First-principles data

| Crystal | Space group | Theory | Remark | Result |
|---|---|---|---|---|
| Pd13Te2 | P-1, No. 2 | r2SCAN meta-GGA | - | Pd 4d PDOS at EF (states/eV/Pd atom) 0.61; Te 5s PDOS at EF (states/eV/Te atom) 0.083; Te 5p PDOS at EF (states/eV/Te atom) 0.43 |
| Sr2Sn2Bi | P4/mbm, No. 127 | r2SCAN+rVV10 | - | average Bader volume per Sr atom 21.4 Å^3; average Bader volume per Sn atom 39.4 Å^3; average Bader volume per Bi atom 43.6 Å^3 |
| Nd(NO3)3·6H2O | P-1, No. 2 | r2SCAN+rVV10 | - | energy separation between the two highest valence bands 0.00 eV |
| V6FeCo | Pm-3, No. 200 | r2SCAN meta-GGA | metallic, and in good metals electrons carry most of the heat | K/μ 1.87; longitudinal wave speed cL 7.06 km/s; transverse acoustic velocity 3.95 km/s; Debye velocity 4.39 km/s; Debye temperature (ΘD) 565 K; minimum lattice thermal conductivity 1.6 W/m·K |
| Co2Sc2O7 | I41/a, No. 88 | r2SCAN+U | - | energy separation to the next valence band of the same spin 0.00 eV |
| Sc2Ti2BiSb | I4mm, No. 107 | r2SCAN meta-GGA | - | average Bader volume per Sc atom 13.2 Å^3; average Bader volume per Ti atom 16.0 Å^3; average Bader volume per Bi atom 37.2 Å^3; average Bader volume per Sb atom 36.1 Å^3 |
| Na3Pm2HoSe6 | C2/m, No. 12 | r2SCAN+rVV10 shifted to the HSE06 gap | - | refractive index n (λ → ∞) 2.38; high-frequency dielectric constant ε∞ 5.68; index of refraction at 589 nm 2.55; Δn(λ → ∞) 0.138; birefringence at 589 nm 0.188; Abbe no. 10 |
| Y2O(CN2)2 | C2/c, No. 15 | r2SCAN meta-GGA | - | shear modulus 57.0 GPa; modulus of elasticity 148 GPa; Poisson's ratio (μ) 0.30; mass per unit volume 4.27 g/cm³; bulk modulus 120 GPa; universal anisotropy index A^U 0.16 |